First-principles data

wurtzite ZnO (space group P63mc), Cl on O's site next to a vacancy of O
functional: HSE06 hybrid DFT
metastable (3+/2+) level relative to the valence band maximum: 1.51 eV
metastable (3+/2+) level's depth below the conduction band minimum: 1.02 eV
metastable (2+/+) level relative to the valence band maximum: 0.87 eV
metastable (2+/+) level's depth below the conduction band minimum: 1.66 eV